The reaction [C11H19O2]* + Ru(tmm)(CO)3 → [C11H19O2]Ru(tmm)(CO)2* + CO (Ru(tmm)(CO)3 = tricarbonyl(trimethylenemethane)ruthenium) at a full inhibitor layer of 2,2,6,6-tetramethyl-3,5-heptanedione (enol) (bound by Hthd + OH* → C11H19O2* + H2O; 1.4 per nm²) on amorphous SiO2 with 4.1 OH per nm² (1.45 nm² cell, gas at 10 Pa) was studied in transition-state theory on optB88-vdW//r2SCAN+rVV10 (remark: not checked against measurements; an unconfirmed saddle; one patch of a glass that a learned potential made; the reference layer relaxed to a lower form; the slab has a lower form; with estimated vibrations), where its base-10 logarithm of the unimolecular rate constant from the adsorbed state in s⁻¹ at 250 °C equals -10.8. The reaction N-H* + HfCp(NMe2)3 → N-Hf(C5H5)(NMe2)2* + HNMe2 (HfCp(NMe2)3 = (cyclopentadienyl)tris(dimethylamido)hafnium) at a full inhibitor layer of pivalic acid (bound by tBuCOOH + NH2* → C5H9O2* + NH3; 3.4 per nm²) on amorphous Si3N4 with 4.3 NH2 and 4.3 NH per 100 Å² of surface (1.16 nm² cell, gas at 10 Pa) was studied in transition-state theory on ωB97M-V//r2SCAN+rVV10 (remark: not checked against measurements; from a constrained structure, not a true saddle; its edge-sharing tetrahedra may be unusually reactive; one patch of a glass that a learned potential made; the slab has a lower form; with estimated vibrations), where its base-10 logarithm of the unimolecular rate constant from the adsorbed state in s⁻¹ at 250 °C equals -85.5. Within transition-state theory on rev-vdW-DF2//r2SCAN+rVV10, the reaction [C4H9S]* + Ru(tmm)(CO)3 → [C4H9S]Ru(tmm)(CO)2* + CO (Ru(tmm)(CO)3 = tricarbonyl(trimethylenemethane)ruthenium) at a full inhibitor layer of butanethiol (bound by BuSH → C4H9S* + ½ H2; 5.6 per nm²), less one molecule per cell, on clean TiN(100) surface (1.78 nm² cell, gas at 10 Pa) (remark: not checked against measurements; from a constrained structure, not a true saddle; the reference layer relaxed to a lower form; with estimated vibrations) is found to have a base-10 logarithm of the unimolecular rate constant from the adsorbed state in s⁻¹ at 250 °C of -21.2. Within transition-state theory on optB88-vdW//r2SCAN+rVV10, the reaction MoO2Cl2 → MoO2Cl* + Cl* at a full inhibitor layer of acetylacetone (enol) (bound by Hacac → C5H7O2* + ½ H2; 3.3 per nm²), less one molecule per cell, on clean Mo(110) surface (1.54 nm² cell, gas at 10 Pa) (remark: not checked against measurements; from a constrained structure, not a true saddle; its electronic state is in doubt; with estimated vibrations) is found to have a base-10 logarithm of the unimolecular rate constant from the adsorbed state in s⁻¹ at 400 °C of 7.7. Within transition-state theory on rev-vdW-DF2//r2SCAN+rVV10, the reaction MoO2Cl* + H2 → MoHOCl(OH)* on amorphous HfO2 at 6.7 OH per nm² with surface O-MoO2Cl* formed via O-H* + MoO2Cl2 → O-MoO2Cl* + HCl (1.19 nm² cell, gas at 10 Pa) (remark: not checked against measurements; a lower path may exist; one patch of a glass that a learned potential made; with estimated vibrations) is found to have a base-10 logarithm of the unimolecular rate constant from the adsorbed state in s⁻¹ at 250 °C of -3.1. The reaction O-H* + HfCpCl3 → O-HfCl3* + CpH (HfCpCl3 = trichloro(cyclopentadienyl)hafnium) on amorphous Ta2O5 with 4.7 OH per nm² (1.27 nm² cell, gas at 10 Pa) was studied in transition-state theory on rev-vdW-DF2//r2SCAN+rVV10 (remark: this method missed its lab check on sticking probabilities; includes a surface proton's move; one patch of a glass that a learned potential made; other bonds change too; the slab has a lower form; with estimated vibrations), where its base-10 logarithm of the unimolecular rate constant from the adsorbed state in s⁻¹ at 250 °C equals 0.4. The reaction O-H* + HfCl4 → O-HfCl3* + HCl at a full inhibitor layer of (dimethylamino)trimethylsilane (bound by SiMe3(NMe2) + H* → SiC3H9* + C2H7N; 3.4 per nm²), less one molecule per cell, on amorphous InGaZnO4 surface with an OH density of 6.9 nm⁻² (1.16 nm² cell, gas at 10 Pa) was studied in transition-state theory on ωB97M-V//r2SCAN+rVV10 (remark: not checked against measurements; from a constrained structure, not a true saddle; one patch of a glass that a learned potential made; the rate leaves out the wait in a deeper state, so may be far too fast; the slab has a lower form; the top may be a constrained point on the way into the layer; with estimated vibrations), where its base-10 logarithm of the unimolecular rate constant from the adsorbed state in s⁻¹ at 250 °C equals 9.7. The reaction MoO2Cl2 → MoOCl2* + O* at a full inhibitor layer of aniline (bound by aniline → C6H6N* + H*; 4.5 per nm²) on bare C54-phase TiSi2(001) (1.57 nm² cell, gas at 10 Pa) was studied in transition-state theory on rev-vdW-DF2//r2SCAN+rVV10 (remark: not checked against measurements; from a constrained structure, not a true saddle; the slab has a lower form; the top may be a constrained point on the way into the layer; with estimated vibrations), where its base-10 logarithm of the unimolecular rate constant from the adsorbed state in s⁻¹ at 400 °C equals 1.7. Within transition-state theory on HSE06-D3(BJ)//r2SCAN+rVV10, the reaction O-[C5H15N2Si]* + MoO2Cl2 → O-MoOCl2(O[C5H15N2Si])* at a full inhibitor layer of tris(dimethylamino)(methyl)silane (bound by SiMe(NMe2)3 + H* → SiC5H15N2* + C2H7N; 1.8 per nm²) on amorphous Al2O3 surface with an OH density of 7.2 nm⁻² (1.11 nm² cell, gas at 10 Pa) (remark: not checked against measurements; one patch of a glass that a learned potential made; other bonds change too; the slab has a lower form; with estimated vibrations) is found to have a base-10 logarithm of the unimolecular rate constant from the adsorbed state in s⁻¹ at 400 °C of 2.1. Within transition-state theory on rev-vdW-DF2//r2SCAN+rVV10, the reaction HCOOH → CHO2* + H* (by C-H scission) on clean Ru(0001) surface (1.01 nm² cell, gas at 10 Pa) (remark: this method missed its lab check on sticking probabilities; a lower path may exist; the saddle may be that of another motion) is found to have a base-10 logarithm of the unimolecular rate constant from the adsorbed state in s⁻¹ at 250 °C of 8.2. Within transition-state theory on optB88-vdW//r2SCAN+rVV10, the reaction HfCp(NMe2)3 → Hf(C5H5)(NMe2)2* + NMe2* (HfCp(NMe2)3 = (cyclopentadienyl)tris(dimethylamido)hafnium) at a full inhibitor layer of methanethiol (bound by MeSH → CH3S* + ½ H2; 6.1 per nm²), less one molecule per cell, on bare Cu(111) (1.48 nm² cell, gas at 10 Pa) (remark: not checked against measurements; an unconfirmed saddle; the inhibitors move aside, over an unknown barrier; with estimated vibrations) is found to have a base-10 logarithm of the unimolecular rate constant from the adsorbed state in s⁻¹ at 250 °C of -3.6. The reaction [C8H18O3P]* + Mo(CO)6 → [C8H18O3P]Mo(CO)5* + CO at a full inhibitor layer of octylphosphonic acid (bound by OctPO3H2 → PC8H18O3* + ½ H2; 5.4 per nm²), less one molecule per cell, on clean W(110) surface (1.48 nm² cell, gas at 10 Pa) was studied in transition-state theory on optB88-vdW//r2SCAN+rVV10 (remark: not checked against measurements; from a constrained structure, not a true saddle; the reference layer relaxed to a lower form; with estimated vibrations), where its base-10 logarithm of the unimolecular rate constant from the adsorbed state in s⁻¹ at 250 °C equals -38.6. Within transition-state theory on optB88-vdW//r2SCAN+rVV10, the reaction AsH3 → AsH2* + H* (opening one of the surface's Si-Si bonds) on H/Si(110) (1 H on each first-layer Si) (1.25 nm² cell, gas at 10 Pa) (remark: r2SCAN+rVV10 missed its lab check on sticking probabilities; with estimated vibrations) is found to have a base-10 logarithm of the unimolecular rate constant from the adsorbed state in s⁻¹ at 250 °C of -9.0. The reaction Ru(chd)(CO)3 → RuC9H8O3* (in which its C bonds to the surface's O; Ru(chd)(CO)3 = tricarbonyl(1,3-cyclohexadiene)ruthenium) on hydroxylated monoclinic ZrO2(-111), with 4.5 bridging OH per nm² (1.33 nm² cell, gas at 10 Pa) was studied in transition-state theory on rev-vdW-DF2//r2SCAN+rVV10 (remark: this method missed its lab check on sticking probabilities; with estimated vibrations), where its base-10 logarithm of the unimolecular rate constant from the adsorbed state in s⁻¹ at 250 °C equals 2.6. The reaction Ru(tmm)(CO)3 → Ru(tmm)(CO)2* + CO (Ru(tmm)(CO)3 = tricarbonyl(trimethylenemethane)ruthenium) at a full inhibitor layer of butylphosphonic acid (bound by BuPO3H2 + OH* → PC4H10O3* + H2O; 1.4 per nm²) on model native oxide of W: a-WO3, 4.1 OH nm⁻² (1.46 nm² cell, gas at 10 Pa) was studied in transition-state theory on optB88-vdW//r2SCAN+rVV10 (remark: not checked against measurements; an unconfirmed saddle; one patch of a glass that a learned potential made; with estimated vibrations), where its base-10 logarithm of the unimolecular rate constant from the adsorbed state in s⁻¹ at 250 °C equals -2.7. Within transition-state theory on rev-vdW-DF2//r2SCAN+rVV10, the reaction Mo(NMe2)4 → Mo(NMe2)3* + NMe2* (Mo(NMe2)4 = tetrakis(dimethylamido)molybdenum) on clean Pt(111) surface (1.07 nm² cell, gas at 10 Pa) (remark: this method missed its lab check on sticking probabilities; a higher saddle may lie on the way; crowded by its periodic images; its electronic state is in doubt; other bonds change too) is found to have a base-10 logarithm of the unimolecular rate constant from the adsorbed state in s⁻¹ at 250 °C of 7.2.